Computed values

When B trapped at a vacancy of Ta in Ta2C (space group P-3m1) is calculated with r2SCAN meta-GGA (remark: not checked against measurements), the log10 of the vacancy-to-host-atom ratio at which half of the boron is trapped at 100 °C is -20.2, the log10 of the vacancy-to-host-atom ratio at which half of the boron is trapped at 400 °C is -11.6 and the log10 of the vacancy-to-host-atom ratio at which half of the boron is trapped at 800 °C is -7.7.

We ran PBEsol on rescaled r²SCAN geometries on B trapped at a vacancy of Mo in MoSi2 (space group I4/mmm) (remark: not checked against measurements) and found that its log10 of the vacancy-to-host-atom ratio at which half of the boron is trapped at 100 °C is -9.1, its log10 of the vacancy-to-host-atom ratio at which half of the boron is trapped at 400 °C is -5.5 and its log10 of the vacancy-to-host-atom ratio at which half of the boron is trapped at 800 °C is -3.8.

We ran PBEsol on rescaled r²SCAN geometries on B trapped at a vacancy in Ta (space group Im-3m) (remark: not checked against measurements) and found that its log10 of the vacancy-to-host-atom ratio at which half of the boron is trapped at 100 °C is -22.2, its log10 of the vacancy-to-host-atom ratio at which half of the boron is trapped at 400 °C is -13.0 and its log10 of the vacancy-to-host-atom ratio at which half of the boron is trapped at 800 °C is -8.8.

When B trapped at a vacancy of Si in NbSi2 (space group P6222) is calculated with PBEsol on rescaled r²SCAN geometries (remark: not checked against measurements), the log10 of the vacancy-to-host-atom ratio at which half of the boron is trapped at 100 °C is -28.4, the log10 of the vacancy-to-host-atom ratio at which half of the boron is trapped at 400 °C is -16.4 and the log10 of the vacancy-to-host-atom ratio at which half of the boron is trapped at 800 °C is -10.8.

When B bound to a monovacancy in Fe (elemental iron) (space group Im-3m) (FM) is calculated with r²SCAN on rescaled RPBE geometries (remark: not checked against measurements; this functional tends to overestimate metals' moments), the log10 of the vacancy-to-host-atom ratio at which half of the boron is trapped at 100 °C is -29.1, the log10 of the vacancy-to-host-atom ratio at which half of the boron is trapped at 400 °C is -16.5 and the log10 of the vacancy-to-host-atom ratio at which half of the boron is trapped at 800 °C is -10.8.

When one B atom captured by the Nb monovacancy in Nb4N3 (space group I4/mmm) (energetically preferred site on the Nb sublattice) is calculated with RPBE on rescaled r²SCAN geometries (remark: not checked against measurements; a site further from the vacancy may bind it more), the log10 of the vacancy-to-host-atom ratio at which half of the boron is trapped at 100 °C is -0.2, the log10 of the vacancy-to-host-atom ratio at which half of the boron is trapped at 400 °C is -0.5 and the log10 of the vacancy-to-host-atom ratio at which half of the boron is trapped at 800 °C is -0.7.

When B trapped at a vacancy of Ti in TiSi2 (space group Cmcm) is calculated with r2SCAN meta-GGA (remark: not checked against measurements), the log10 of the vacancy-to-host-atom ratio at which half of the boron is trapped at 100 °C is -12.0, the log10 of the vacancy-to-host-atom ratio at which half of the boron is trapped at 400 °C is -7.3 and the log10 of the vacancy-to-host-atom ratio at which half of the boron is trapped at 800 °C is -5.2.